DFT results

The (100) face of AlZrTaO$_{6}$ (space group P4$_{2}$nm) (thickness t = 9.3 Å) was studied in HSE06, where its electron affinity equals 4.02 eV.